With DFT-PBE, we obtain for Cs1 K2 O8 Sc1 V2 [#164] a mass density of 3.447 g/cm^3, a mean distance to the closest neighbouring atom of 2.001 Å, a unit-cell edge length a of 5.867 Å, a c of 7.853 Å, an average distance from Cs to its 7 nearest neighbors of 3.240 Å and an average distance from K to its 7 nearest neighbors of 2.930 Å.
With DFT-PBEsol, we obtain for Br2 Cl1 P1 Y2 [#123] a mass density of 4.050 g/cm^3, a mean distance to the closest neighbouring atom of 2.746 Å, a unit-cell edge length a of 5.477 Å, a c of 5.522 Å, an average distance from Cl to its 2 nearest neighbors of 2.739 Å and an average distance from Br to its 2 nearest neighbors of 2.761 Å.
With DFT-PBEsol, we obtain for H6 La1 O6 Y1 [#174] a mass density of 4.299 g/cm^3, a mean distance to the closest neighbouring atom of 1.192 Å, a unit-cell edge length a of 6.365 Å, a c of 3.632 Å, an average distance from Y to its 15 nearest neighbors of 2.558 Å and an average distance from La to its 15 nearest neighbors of 2.663 Å.
With DFT-PBEsol, we obtain for Li1 S3 Se1 Te1 Y3 [#174] a mass density of 2.999 g/cm^3, a mean distance to the closest neighbouring atom of 2.511 Å, a unit-cell edge length a of 9.308 Å, a c of 4.254 Å, an average distance from Se to its 3 nearest neighbors of 2.733 Å and an average distance from Te to its 3 nearest neighbors of 2.980 Å.
Calculations on NiPt2Pd3Si3 [Amm2] with DFT-PBEsol yield a mass density of 11.61 g/cm^3, a mean distance to the closest neighbouring atom of 2.403 Å, a unit-cell edge length a of 3.458 Å, a b-axis lattice constant of 11.16 Å, a c of 6.315 Å and an average distance from Pt to its 4 nearest neighbors of 2.515 Å.
With DFT-PBEsol, we obtain for Ga2 Li2 Se3 Te1 [#42] a mass density of 4.408 g/cm^3, a mean distance to the closest neighbouring atom of 2.477 Å, a unit-cell edge length a of 7.889 Å, a b-axis lattice constant of 8.064 Å, a c of 12.27 Å and an average distance from Se to its 4 nearest neighbors of 2.478 Å.
Calculations on Br2 Cl3 F5 Na8 Tl2 [#6] with DFT-PBEsol yield a mass density of 3.954 g/cm^3, a mean distance to the closest neighbouring atom of 2.467 Å, a unit-cell edge length a of 6.466 Å, a b-axis lattice constant of 3.685 Å, a c of 17.10 Å and a conventional unit cell angle β of 100.4 degrees.
With DFT-PBEsol, we obtain for calcium ruthenium trioxide [#140] a mass density of 5.574 g/cm^3, a mean distance to the closest neighbouring atom of 2.026 Å, a unit-cell edge length a of 5.463 Å, a c of 7.551 Å and an average distance from Ca to its 12 nearest neighbors of 2.729 Å.